First-principles data

We ran HISS on a PdFeOTe(101) slab (space group P4/nmm) (7.0 Å film) and found that its net magnetic moment μ is 1.1 μB per atom. We ran hybrid DFT (HSE06) on a Fe$_{7}$Co$_{2}$(10-10) slab (space group P-3m1) (6.9 Å film) and found that its net magnetic moment μ is 2.7 μB per atom.